Formula  Case  Functional  Remark  Result
hydrolysis of the Si–Br bond in SiH(SiH₃)₂–Br (a cluster model of halogen-etched silicon) in aqueous solution  in pure water, 3 extra waters treated explicitly, direct reaction without adduct formation, not the most favorable pathway found  ωB97M-V/C-PCM//B3LYP-D4  this method missed its lab check; rough, as a constrained structure stands in for a saddle  activation free energy at 25 °C (largest rise from the reactants or any earlier minimum) 32.4 kJ mol⁻¹
the aqueous cleavage of the Ge-Si bond of GeH(SiH3)F-SiH3 (a cluster model of SiGe) by HF  3 further explicit waters, etchant at 1 mol/L, an alternative to the lowest path found, direct path with no adduct  PBE0-D3(BJ)/SMD//B3LYP-D4  this method missed its lab check; ωB97M-V's barriers for Ge and SiGe are far above those from measured etch rates  activation free energy at 25 °C (largest rise from the reactants or any earlier minimum) 154.9 kJ mol⁻¹
the aqueous cleavage of the Ge-Si bond of GeH2(SiH3)-SiH3 (a cluster model of SiGe) by NH2O⁻  3 further explicit waters, etchant at 1 mol/L, direct path with no adduct  ωB97M-V/C-PCM//B3LYP-D4  this method missed its lab check; ωB97M-V's barriers for Ge and SiGe are far above those from measured etch rates  activation free energy at 25 °C (largest rise from the reactants or any earlier minimum) 117.2 kJ mol⁻¹; lg(k/s⁻¹) per bond from Eyring theory at 25 °C and c(etchant) = 1 mol/L -7.7
Si-Ge bond oxidation in an aqueous medium with HO₂⁻ as the oxidant (SiGe represented by a SiH(GeH₃)(SiH₃)-GeH₃ cluster)  multistep oxidation in 1 M etchant with 3 extra explicit solvent waters  r2SCAN-D4/SMD//B3LYP-D4  this method missed its lab check; ωB97M-V's barriers for Ge and SiGe are far above those from measured etch rates  activation free energy at 25 °C (largest rise from the reactants or any earlier minimum) 36.6 kJ mol⁻¹; lg(k/s⁻¹) per bond from Eyring theory at 25 °C and c(etchant) = 1 mol/L 6.4
aqueous cleavage of the Si-O bond of Si(OH)3-OH by acetic acid  3 additional explicit waters, etchant concentration 1 mol/L, associative mechanism, alternative to the lowest-energy path located  LC-ωPBE-D3(BJ)/SMD//B3LYP-D4  this method missed its lab check  activation free energy at 25 °C (largest rise from the reactants or any earlier minimum) 73.0 kJ mol⁻¹
reaction of the F⁻ anion with Si(SiH₃)₂(OH)–GeH₃ (model compound for SiGe) that cleaves the Si–Ge linkage in water  microsolvated by 3 extra waters, 1 mol/L etchant, associative route  LC-ωPBE-D3(BJ)/SMD//B3LYP-D4  this method missed its lab check; rough, as its top isn't a saddle; a lower path may exist; ωB97M-V's barriers for Ge and SiGe are far above those from measured etch rates  activation free energy at 25 °C (largest rise from the reactants or any earlier minimum) 86.6 kJ mol⁻¹; lg(k/s⁻¹) per bond from Eyring theory at 25 °C and c(etchant) = 1 mol/L -2.4
attack of H₃PO₄(aq) that breaks the Si–N bond of Si(OH)F₂-NHSiH₃ (a cluster representing silicon nitride)  microsolvated by 3 extra waters, 1 mol/L etchant, associative route  PBE0-D3(BJ)/SMD//B3LYP-D4  this method missed its lab check; ωB97M-V's Si-N barriers are far below those from measured etch rates  activation free energy at 25 °C (largest rise from the reactants or any earlier minimum) 27.3 kJ mol⁻¹; lg(k/s⁻¹) per bond from Eyring theory at 25 °C and c(etchant) = 1 mol/L 8.0
Si–O bond cleavage in SiF₃-OSi(OH)₃ (a cluster model of SiO₂) by aqueous NH₂OH attacking through its O atom  3 additional explicit waters, etchant concentration 1 mol/L, associative mechanism, alternative to the lowest-energy path located  r2SCAN-D4/SMD//B3LYP-D4  this method missed its lab check  activation free energy at 25 °C (largest rise from the reactants or any earlier minimum) 51.3 kJ mol⁻¹
attack of HCl(aq) that breaks the Si–N bond of SiF₃-NHSiH₃ (a cluster representing silicon nitride)  3 additional explicit water molecules, 1 M preassociated etchant, alternative associative pathway, not the lowest path found  DLPNO-CCSD(T)/CBS//B3LYP-D4 plus ωB97M-V/SMD solvation  this method missed its lab check; ωB97M-V's Si-N barriers are far below those from measured etch rates  activation free energy at 25 °C (largest rise from the reactants or any earlier minimum) 65.4 kJ mol⁻¹
Si–O bond-breaking reaction of the SiO₂ model cluster Si(OSiH₃)₂F-OSiH₃ with HF and H₃PO₄ in water  3 additional explicit water molecules, 1 M preassociated etchant, alternative associative pathway, not the lowest path found  PBE0-D3(BJ)/SMD//B3LYP-D4  this method missed its lab check  activation free energy at 25 °C (largest rise from the reactants or any earlier minimum) 64.8 kJ mol⁻¹
Si–O bond cleavage by aqueous H₂F₃⁻ in the low-k organosilicate cluster model Si(OSiH₃)₂(CH₃)-OSiH₃  microsolvated by 3 extra waters, 1 mol/L etchant, associative route  ωB97M-V/C-PCM//B3LYP-D4  this method missed its lab check  activation free energy at 25 °C (largest rise from the reactants or any earlier minimum) 74.9 kJ mol⁻¹; lg(k/s⁻¹) per bond from Eyring theory at 25 °C and c(etchant) = 1 mol/L -0.3
the aqueous cleavage of the Si-Si bond of Si(SiH3)F2-SiH3 (a cluster model of silicon) by water (helped by ethylenediamine)  3 further explicit waters, etchant at 1 mol/L, associative path  PBE0-D3(BJ)/SMD//B3LYP-D4  this method missed its lab check  activation free energy at 25 °C (largest rise from the reactants or any earlier minimum) 34.0 kJ mol⁻¹; lg(k/s⁻¹) per bond from Eyring theory at 25 °C and c(etchant) = 1 mol/L 6.8
the aqueous cleavage of the Ge-Si bond of GeH2(OH)-SiH3 (a cluster model of SiGe) by HF2⁻  3 further explicit waters, etchant at 1 mol/L, an alternative to the lowest path found, associative path  ωB97M-V/SMD//B3LYP-D4  this method missed its lab check; ωB97M-V's barriers for Ge and SiGe are far above those from measured etch rates  activation free energy at 25 °C (largest rise from the reactants or any earlier minimum) 147.0 kJ mol⁻¹
reaction of the F⁻ anion with Zr(OH)₃–OZr(OH)₃ (model compound for ZrO₂) that cleaves the Zr–O linkage in water  3 additional explicit waters, etchant concentration 1 mol L⁻¹, via initial coordination of the entering ligand to the metal, not the lowest route located  LC-ωPBE-D3(BJ)/SMD//B3LYP-D4  this method missed its lab check; the metal has fewer neighbors than in many solids, so may react far more easily than its film; the metal may hold too few waters; ωB97M-V's barriers on metals are below measured ones; forms with a further bridge, which can be much lower, were left out  activation free energy at 25 °C (largest rise from the reactants or any earlier minimum) 50.6 kJ mol⁻¹
aqueous-phase hydrolysis of the Ga-O linkage by water in the Ga(OH)₂(H₂O)-OGa(OH)₂(H₂O) cluster representing Ga₂O₃  model with 3 extra explicit waters, bond hydrolysis in pure water  ωB97M-V/SMD//B3LYP-D4  this method missed its lab check; the metal has fewer neighbors than in many solids, so may react far more easily than its film; the metal may hold too few waters; ωB97M-V's barriers on metals are below measured ones; forms with a further bridge, which can be much lower, were left out  activation free energy at 25 °C (largest rise from the reactants or any earlier minimum) 31.3 kJ mol⁻¹; log10(k_Eyring/s⁻¹) per bond at 25 °C in pure water 7.3
Si-C cleavage by HF(aq) in Si(OH)₃-CH₂SiH₃ (cluster model for SiC or SiCO)  no further explicit waters, etchant at 1 mol/L, an alternative to the lowest path found, direct path with no adduct  PBE0-D3(BJ)/SMD//B3LYP-D4  this method missed its lab check  activation free energy at 25 °C (largest rise from the reactants or any earlier minimum) 157.2 kJ mol⁻¹
aqueous cleavage of the Hf-N bond of Hf(NH2)3-NHHf(NH2)3 (a cluster model of a nitrogen-rich nitride of Hf) by acid hydrolysis with H3O⁺  explicit solvation by 3 extra waters, 1 molar etchant, hydrolytic mechanism  ωB97M-V/SMD//B3LYP-D4  this method missed its lab check; the metal has fewer neighbors than in many solids, so may react far more easily than its film; the metal may hold too few waters; ωB97M-V's barriers on metals are below measured ones; forms with a further bridge, which can be much lower, were left out  activation free energy at 25 °C (largest rise from the reactants or any earlier minimum) 35.9 kJ mol⁻¹; lg(k/s⁻¹) per bond from Eyring theory at 25 °C and c(etchant) = 1 mol/L 6.5
aqueous Sn-O scission with HF as the etching species (Sn(OH)₃-OSn(OH)₃ cluster for SnO₂)  4 additional explicit waters, etchant concentration 1 mol L⁻¹, via initial coordination of the entering ligand to the metal, not the lowest route located  ωB97M-V/SMD//B3LYP-D4  this method missed its lab check; the metal has fewer neighbors than in many solids, so may react far more easily than its film; the metal may hold too few waters; ωB97M-V's barriers on metals are below measured ones; forms with a further bridge, which can be much lower, were left out  activation free energy at 25 °C (largest rise from the reactants or any earlier minimum) 59.9 kJ mol⁻¹
breaking of the Si–O bond by an aqueous F⁻ ion in a Si(NH₂)(OH)₂-OSiH₃ cluster representing silicon oxynitride  microsolvated by 3 extra waters, 1 mol/L etchant, associative route  PBE0-D3(BJ)/SMD//B3LYP-D4  this method missed its lab check  activation free energy at 25 °C (largest rise from the reactants or any earlier minimum) 60.6 kJ mol⁻¹; lg(k/s⁻¹) per bond from Eyring theory at 25 °C and c(etchant) = 1 mol/L 2.2
the aqueous cleavage of the P-O bond of [PH(O)2-OPH(O)2]²⁻ by water  3 further explicit waters, in pure water, an alternative to the lowest path found, direct path with no adduct  DLPNO-CCSD(T)/CBS//B3LYP-D4 plus ωB97M-V/SMD solvation  this method missed its lab check; continuum solvation is poor at so high a charge  activation free energy at 25 °C (largest rise from the reactants or any earlier minimum) 142.6 kJ mol⁻¹
OH⁻-mediated Si–Sn bond scission in the SiGeSn model cluster SiH₂(OH)-SnH₃ in water  microsolvated by 3 extra waters, 1 mol/L etchant, associative route  DLPNO-CCSD(T)/CBS//B3LYP-D4 plus ωB97M-V/SMD solvation  this method missed its lab check  activation free energy at 25 °C (largest rise from the reactants or any earlier minimum) 59.8 kJ mol⁻¹; lg(k/s⁻¹) per bond from Eyring theory at 25 °C and c(etchant) = 1 mol/L 2.3
OH⁻-mediated In–As bond scission in the InAs model cluster In(OH)₂(H₂O)-AsH₂ in water  explicit solvation by 3 extra waters, 1 molar etchant, hydrolytic mechanism  r2SCAN-D4/SMD//B3LYP-D4  this method missed its lab check; the metal has fewer neighbors than in many solids, so may react far more easily than its film; the metal may hold too few waters; ωB97M-V's barriers on metals are below measured ones  activation free energy at 25 °C (largest rise from the reactants or any earlier minimum) 107.0 kJ mol⁻¹; lg(k/s⁻¹) per bond from Eyring theory at 25 °C and c(etchant) = 1 mol/L -6.0
aqueous oxidation of the Si-Si bond of SiH(OSiH3)(SiH3)-SiH3 (a cluster model of silicon's native oxide) by HO2⁻  multistep oxidation in 1 M etchant with 3 extra explicit solvent waters  ωB97M-V/C-PCM//B3LYP-D4  this method missed its lab check  activation free energy at 25 °C (largest rise from the reactants or any earlier minimum) 29.5 kJ mol⁻¹; lg(k/s⁻¹) per bond from Eyring theory at 25 °C and c(etchant) = 1 mol/L 7.6
Si-N bond breaking by H2O (H₃PO₄-assisted, aqueous, Si3N4 cluster model Si(NH₂)F₂-NH₂)  microsolvated by 3 extra waters, 1 mol/L etchant, associative route  ωB97M-V/SMD//B3LYP-D4  this method missed its lab check; ωB97M-V's Si-N barriers are far below those from measured etch rates  activation free energy at 25 °C (largest rise from the reactants or any earlier minimum) 62.1 kJ mol⁻¹; lg(k/s⁻¹) per bond from Eyring theory at 25 °C and c(etchant) = 1 mol/L 1.9
aqueous cleavage of the Al-O bond of [Al(OH)(H2O)4-OH2]²⁺ by water  3 extra explicit H2O, pure water, water-exchange reaction  r2SCAN-D4/SMD//B3LYP-D4  this method missed its lab check; continuum solvation is poor at so high a charge; ωB97M-V's barriers on metals are below measured ones  activation free energy at 25 °C (largest rise from the reactants or any earlier minimum) 35.2 kJ mol⁻¹; log10(k_Eyring/s⁻¹) per bond at 25 °C in pure water 6.6
the aqueous cleavage of the Si-Ge bond of SiH2(OH)-Ge(SiH3)3 (a cluster model of SiGe) by F⁻  3 further explicit waters, etchant at 1 mol/L, associative path  ωB97M-V/SMD//B3LYP-D4  this method missed its lab check; ωB97M-V's barriers for Ge and SiGe are far above those from measured etch rates  activation free energy at 25 °C (largest rise from the reactants or any earlier minimum) 44.0 kJ mol⁻¹; lg(k/s⁻¹) per bond from Eyring theory at 25 °C and c(etchant) = 1 mol/L 5.1; decimal logarithm of the second-order Eyring rate coefficient per bond in dm³ mol⁻¹ s⁻¹ at 25 °C and infinite dilution 5.1
reaction of aqueous OH⁻ with the arsenic-doped oxide model cluster SiF₃-OAs(OH)₂ that breaks the Si–O bond  3 additional explicit waters, etchant concentration 1 mol/L, associative mechanism, alternative to the lowest-energy path located  LC-ωPBE-D3(BJ)/SMD//B3LYP-D4  this method missed its lab check  activation free energy at 25 °C (largest rise from the reactants or any earlier minimum) 62.5 kJ mol⁻¹
aq. H₂O₂ oxidation of GeH(SiH₃)₂-SiH₃ (Ge-Si bond, SiGe cluster model)  3 additional explicit water molecules, 1 M etchant, single-step oxidation  ωB97M-V/C-PCM//B3LYP-D4  this method missed its lab check; ωB97M-V's barriers for Ge and SiGe are far above those from measured etch rates  activation free energy at 25 °C (largest rise from the reactants or any earlier minimum) 140.0 kJ mol⁻¹; lg(k/s⁻¹) per bond from Eyring theory at 25 °C and c(etchant) = 1 mol/L -11.7
reaction of the F⁻ ion with SiH(SiH₃)₂-H (a cluster model of Si) in water that breaks the Si-H bond  microsolvated by 2 extra waters, 1 mol/L etchant, associative route  DLPNO-CCSD(T)/CBS//B3LYP-D4 plus ωB97M-V/SMD solvation  this method missed its lab check  activation free energy at 25 °C (largest rise from the reactants or any earlier minimum) 118.6 kJ mol⁻¹; lg(k/s⁻¹) per bond from Eyring theory at 25 °C and c(etchant) = 1 mol/L -8.0
rupture of the Si–N linkage upon HF₂⁻ attack on Si(NH₂)(OH)₂–N(SiH₃)₂ (a molecular model of silicon nitride) in aqueous media  microsolvated by 3 extra waters, 1 mol/L etchant, associative route  r2SCAN-D4/SMD//B3LYP-D4  this method missed its lab check; probably overstates the barrier, as another protonated group would leave first; ωB97M-V's Si-N barriers are far below those from measured etch rates  activation free energy at 25 °C (largest rise from the reactants or any earlier minimum) 53.6 kJ mol⁻¹; lg(k/s⁻¹) per bond from Eyring theory at 25 °C and c(etchant) = 1 mol/L 3.4
rupture of the silicon–oxygen bond of the low-k organosilicate model compound Si(CH₃)(OH)₂-OSiH₃ by the F⁻ anion in an aqueous medium  microsolvated by 3 extra waters, 1 mol/L etchant, associative route  ωB97M-V/C-PCM//B3LYP-D4  this method missed its lab check  activation free energy at 25 °C (largest rise from the reactants or any earlier minimum) 60.1 kJ mol⁻¹; lg(k/s⁻¹) per bond from Eyring theory at 25 °C and c(etchant) = 1 mol/L 2.3
aqueous-phase reaction of H2O with SiH(SiH₃)(OH)-SiH₃ (Si cluster model) that breaks the Si-Si bond  in pure water, 3 extra waters treated explicitly, direct reaction without adduct formation, not the most favorable pathway found  DLPNO-CCSD(T)/CBS//B3LYP-D4 plus ωB97M-V/SMD solvation  this method missed its lab check  activation free energy at 25 °C (largest rise from the reactants or any earlier minimum) 118.4 kJ mol⁻¹